First-principles data

r2SCAN predicts that AlFe9Si6 in P1 (middle pair) has a shortest distance between the two Al atoms of 3.050 Å.
r2SCAN gives the (010) surface of InGa4PAs4 in Imm2 (6.0 Å film) a mean distance to the nearest neighbour of 2.444 Å, a distance between the film's outermost nuclei of 4.714 Å and a shortest distance between two atoms of 2.359 Å.
r2SCAN gives a neutral K vacancy in rock-salt KCl in Fm-3m (32-atom cell) a mean outward shift of the defect site's first shell of neighbours of 0.109 Å and a largest shift of a host atom of 0.109 Å.
r2SCAN predicts that Hf substituting for Ca (HfCa) in In₃AgAu₂YCa₂ in No. 8 (1 out of 6) has a lattice constant a of 7.907 Å, a lattice constant b of 13.68 Å, a lattice constant c of 3.797 Å, a mean distance from the doped site to its 11 nearest neighbours of 3.123 Å and a change in volume per atom of -2.051 %.
r2SCAN gives NaH3N2C2O3 in P21/m (remark: doubtful) a computed widest gap near the Fermi level of 2.628 eV.
HSE06 gives Y₃Ge₂Si₂ (001) in No. 12 (13.4 Å slab) a computed band gap of 0.00 eV.
LDA gives Al₄Ni₂RhRu in No. 123 a density of states within about 0.4 eV of the Fermi level of 0.446 states/eV per atom.
DSH gives Te substituting for S (TeS) in MgBaS₂O₈ in No. 148 (1 out of 8) a computed widest gap near the Fermi level of 8.024 eV and a computed gap between filled and empty levels of 8.024 eV.
Experimentally, Si (cubic, Fd-3m) has a band gap of 1.11 eV. rVV10 predicts that Si in No. 12 has a computed band gap of 0.67 eV.
HSE06 predicts that a (10-10) slab of CoFe₃Ta₂ (≈12-Å-thick layer with the outermost Fe substituted by Mn, indices in the ordered crystal's lattice basis) has a density of states within about 0.2 eV of the Fermi level of 0.514 states/eV per atom, a spin polarisation near the Fermi level of 9.22 % and a largest spin moment on one atom of 3.923 μB.
PET-OMat-S (machine-learned potential) predicts that Al substituting for Ni (AlNi) (site 1 of 3) in Ni₇Co in No. 187 (1 out of 21) has a substitution energy of -1.61 eV.
r2SCAN+SOC gives AuYSi in No. 187 a computed band gap of 0.00 eV.
HSE06 predicts that the neutral S vacancy (VS) in ordered Cs₁.₅Rb₀.₅S in No. 115 (24-atom cell, chemical potentials of the pure elements) (remark: doubtful: it includes the strain energy of another functional's geometry) has a defect formation energy of 4.03 eV.
HSEsol predicts that NbZr₄N₄ (100) in No. 87 (14.1 Å slab) has a density of states within about 0.2 eV of the Fermi level of 0.279 states/eV per atom.
PET-OMat-S (machine-learned potential) gives Rh₃Ta (10-10) in No. 194 (9.5 Å slab) a surface energy of 2.49 J/m².
HISS gives a neutral Ru vacancy in Cs2RuCl2Br4 in I4/mmm (36-atom cell) a net spin moment of the cell of 6 μB and a largest spin moment on one atom of 1.653 μB.